nickel monosilicide (Pnma), suspended 2.04 nm diameter [010]-oriented nanowire, 92 atoms per unit cell, composition Ni46Si46 by PBEsol on rescaled r2SCAN geometries (remark: not checked against measurements) → excess energy over the bulk crystal (0 K) 0.336 eV/atom, excess energy per nominal surface area (0 K) 2.33 J/m²
tantalum(IV) carbide (Fm-3m), suspended 0.44 nm diameter [100]-oriented nanowire, 6 atoms per unit cell, composition Ta3C3 by DFT-r2SCAN (remark: not checked against measurements) → excess energy over the bulk crystal (0 K) 2.047 eV/atom, excess energy per nominal surface area (0 K) 3.21 J/m²
diplatinum silicide (I4/mmm), suspended 0.45 nm diameter [100]-oriented nanowire, 4 atoms per unit cell, composition Pt2Si2 by RPBE on rescaled r2SCAN geometries (remark: not checked against measurements) → excess energy over the bulk crystal (0 K, surplus atoms referred to diamond Si) 0.964 eV/atom, excess energy per nominal surface area (0 K, surplus atoms referred to diamond Si) 1.09 J/m²
ScAl intermetallic (Pm-3m), freestanding 2.87-nm-thick (100)-oriented thin film, 17 atomic planes, top and bottom surfaces terminated by aluminum by DFT-r2SCAN (remark: not checked against measurements) → excess energy over the bulk crystal (0 K, surplus atoms referred to Al metal) 0.102 eV/atom, excess energy per nominal surface area (0 K, surplus atoms referred to Al metal) 1.22 J/m²
ditantalum silicide (I4/mcm), suspended 0.64 nm diameter [001]-oriented nanowire, 10 atoms per unit cell, composition Ta6Si4 by DFT-r2SCAN (remark: not checked against measurements; magnetic here, unlike the bulk, perhaps spuriously) → excess energy over the bulk crystal (0 K, surplus atoms referred to diamond Si) 1.719 eV/atom, excess energy per nominal surface area (0 K, surplus atoms referred to diamond Si) 2.73 J/m²